DFT results

At the r²SCAN+rVV10 level, initially adsorbate-free monoclinic WO3(001) after uptake of 0.9 HBr per nm² (surface unit cell of 1.08 nm²) shows a ΔV_vac relative to the unmodified surface, referenced to the bulk-like potential in the slab interior of 0.19 eV.
At the r²SCAN+rVV10 level, originally adsorbate-free amorphous Al2O3 following an uptake of 7.2 HCl per nm² (surface unit cell of 1.11 nm²) (remark: a rebuilt layer, which a real surface needn't reach; one patch of a glass that a learned potential made) shows a ΔV_vac relative to the unmodified surface, referenced to the bulk-like potential in the slab interior of 1.02 eV.